| Crystal | Space group | System | Method | Remark | Result |
|---|---|---|---|---|---|
| InGaAsSb | P3m1 | at the lattice parameters of InGaPSb | GGA-PBE | - | density of states within about 0.2 eV of the Fermi level 0.061 states/eV per atom |
| molybdenum rhenium sulfide MoReS4 | R3m | - | WC | doubtful: the average over energy may be far from the value at the Fermi level itself, and can even change the other way | density of states within about 0.2 eV of the Fermi level 0.668 states/eV per atom |
| IrPt3Si4 | Pm | -3% uniaxial strain along [001], other dimensions held | GGA-PBE | - | density of states within about 0.2 eV of the Fermi level 0.225 states/eV per atom; energy relative to the unstrained cell 13.91 meV/atom; uniaxial stress, positive in tension -10.12 GPa |
| GeS | F-43m | at p = 2 GPa | GGA-PBE | - | density of states within about 0.2 eV of the Fermi level 0.224 states/eV per atom; mean Fermi velocity 3.955 10⁵ m/s |
| intermetallic WAg | Cmmm | at p = 5 GPa | rVV10 | - | density of states within about 0.2 eV of the Fermi level 0.690 states/eV per atom; mean Fermi velocity 5.696 10⁵ m/s |
| NaMoSO | R3m | +2% biaxial strain parallel to (0001) | r²SCAN | - | density of states within about 0.2 eV of the Fermi level 0.426 states/eV per atom; mean Fermi velocity 4.502 10⁵ m/s; energy relative to the unstrained cell 7.134 meV/atom; mean in-plane stress, positive in tension 4.006 GPa |
| intermetallic Zr3Ag | Pm-3m | -1.5% biaxial strain parallel to (001), zero out-of-plane strain | revPBE | - | density of states within about 0.2 eV of the Fermi level 1.355 states/eV per atom; mean Fermi velocity 2.719 10⁵ m/s; energy relative to the unstrained cell 7.337 meV/atom; mean in-plane stress, positive in tension -3.264 GPa |
| Y2Mn2AlSb | Amm2 | - | r²SCAN | - | density of states within about 0.2 eV of the Fermi level 0.477 states/eV per atom; spin polarisation near the Fermi level -13.05 %; largest spin moment on one atom 3.901 μB |
| intermetallic Cu2NiSn | Pm | - | GGA-PBE | - | density of states within about 0.2 eV of the Fermi level 0.444 states/eV per atom |
| AlCu | R-3m | -3% biaxial strain in the (0001) plane | r²SCAN | - | density of states within about 0.2 eV of the Fermi level 0.302 states/eV per atom; mean Fermi velocity 8.618 10⁵ m/s |
| intermetallic LaAg2 | P6/mmm | at the lattice parameters of LaCu2 | r²SCAN | - | density of states within about 0.2 eV of the Fermi level 0.568 states/eV per atom; mean Fermi velocity 5.935 10⁵ m/s |
| manganese molybdenum germanide MnMoGe2 | P21 | +2% biaxial strain parallel to (001) | GGA-PBE | - | density of states within about 0.2 eV of the Fermi level 0.570 states/eV per atom; spin polarisation near the Fermi level 1.68 %; largest spin moment on one atom 2.755 μB; energy relative to the unstrained cell 9.650 meV/atom; mean in-plane stress, positive in tension 5.170 GPa |